First-principles data

crystal, case, method, remark, ΔE relative to wurtzite [meV per formula unit]
cubic rocksalt (B1) AlN with 50% chromium substitution on the cation sublattice, "cell and ions relaxed to zero stress, single Al24Cr24N48 SQS cell", HSE06 on r²SCAN+rVV10 geometries, "the same calculation in r2SCAN+rVV10 missed its lab check; a structure wasn't relaxed in its final electronic state; an electronic state is unsure; a structure has almost no gap, so the k-mesh may be too coarse; sensitive to the k-mesh or electronic state", -344.5